crystal, space group, system, method, remark, highest zone-center phonon frequency [cm-1], expt.
KLaNbRuO6, "F-43m, #216", -, MACE-MPA-0 (machine-learned potential), without LO-TO splitting, 728, -
Ti3PtSi4, "Pm, #6", -, PET-OMat-S (machine-learned potential), without LO-TO splitting, 439, -
rutile SnO2, P42/mnm, +2.25% shear strain between [100] and [001], PBE, without LO-TO splitting, 708, "unstrained SnO2 (rutile, P42/mnm): highest zone-centre phonon 776 cm⁻¹ (B2g Raman)"
AgHF2, "R-3m, #166", at the lattice parameters of NaHF2, PBEsol, without LO-TO splitting, 1941, -